According to PBEsol, monoclinic MgCdZnCuO<sub>4</sub> [Pm, no. 6] has a formation enthalpy of -1.33 eV/atom.

At the PBEsol level, monoclinic RbReO<sub>4</sub> [C2/c, no. 15] (remark: doubtful: the pseudopotential, basis or grid may have caused an error) shows a theoretical largest energy gap near the Fermi level of 4.100 eV and a theoretical energy gap between occupied and unoccupied states of 4.100 eV.

According to r2SCAN, the point defect P<sub>Ge</sub> (next to 1 Ge and 3 Sn) in trigonal ordered Sn<sub>0.25</sub>Ge<sub>0.75</sub> [P3m1, no. 156] (1 in 27) has an electronic DOS in a window of about ±0.4 eV centered on the Fermi energy of 0.126 states/eV per atom.

According to r2SCAN, Al substituting for Si (site 2 of 7) in Si7C6Ge [Cm] (7.14% Al) has a unit cell dimension a of 10.67 angstrom, a cell parameter along the b axis of 3.128 angstrom, a c-axis length of 9.758 angstrom, a doped-site bond distance d<sub>avg</sub>, averaged over the 4 nearest neighbours of 2.022 angstrom and a relative variation of the volume per atom of 0.979 %.

At the PBE+D3(BJ) level, monoclinic GeSiS<sub>2</sub>O<sub>2</sub> [C2, no. 5] (remark: doubtful: it includes the strain energy of another functional's geometry) shows a formation enthalpy of -1.29 eV/atom.

According to PBE, the neutral point defect V<sub>P</sub> (4-fold site) in orthorhombic WP<sub>2</sub> (36-atom cell) has an electronic DOS in a window of about ±0.4 eV centered on the Fermi energy of 0.332 states/eV per atom.

At the PET-OMat-S (machine-learned potential) level, monoclinic ordered Ge<sub>0.125</sub>Si<sub>0.875</sub> [C2/m, no. 12] shows a V/N of 20.8 Å3/atom.

At the PBE level, tetragonal ordered Cd<sub>0.5</sub>Hg<sub>0.5</sub>Se [P-4m2, no. 115] shows a Debye temperature from elastic constants of 158.0 K.